Simulation summary

r2SCAN+rVV10 gives a Zn₄SSe₂Te(112̄0) slab in P3m1 (10.2 Å thin film) an ionization potential of 5.65 eV.
PBE+D4 predicts that an isolated sheet of beta-InSe in P6₃/mmc (layer number N = 1) has an ionization potential of 6.11 eV.
DFT-LDA predicts that the (112̄0) facet of GaAl₄P₅ (gallium aluminum phosphide) in R3m (7.7 Å thin film) has an ionization potential of 5.85 eV.
GGA-PBE gives the (100) facet of Rb₂S₃ (rubidium sulfide) in Cmc2₁ (3.8 Å thin film) an ionization potential of 4.48 eV.